Simulation summary

[optB88-vdW//rev-vdW-DF2] reaction H₂O₂* → 2 OH* on Mo(110) precovered with 2.3 (EtCp) per nm², surface cell area 1.75 nm² (remark: the same calculation in rev-vdW-DF2 missed its lab check on clean surfaces' barriers; no saddle, as the path falls straight to the products): energy of the proposed path's top above the separately adsorbed products = 5.31 eV